DFT results

With PBEsol, we obtain for bismuth scandium oxide (No. 161) (at 5 GPa) an a of 5.664 Å, a length of lattice vector c of 13.95 Å, a mass density of 7.761 g/cc, an average nearest-neighbour interatomic distance of 2.093 Å and an average distance from the Sc site to its 6 nearest neighbors of 2.087 Å.

With PBE+D3, we obtain for Cd2SSe (No. 166) (+1.6% biaxial strain in the (0001) plane) (remark: doubtful: the average over energy may be far from the value at the Fermi level itself, and can even change the other way) a DOS within ~0.2 eV of EF of 0.107 states/eV per atom.